Computed values

CO/RhSi(011) (MnP-type, Si-terminated, axes b < a < c) by rev-vdW-DF2 (remark: this method missed its lab check) => chemisorption or physisorption energy (negative if bound) -1.28 eV, E_form (ref. CH4(g), H2O(g), H2(g)) 1.47 eV
SiH4(ads) on clean W(110), 0.88 intact molecules per nm² by rev-vdW-DF2 (remark: the same calculation in r2SCAN+rVV10 missed its lab check; partly dissociated, with a bond stretched by over 18%; at best metastable, as a reacted form is lower in r2SCAN+rVV10) => E_slab+ads − E_slab − E_ads,free -2.69 eV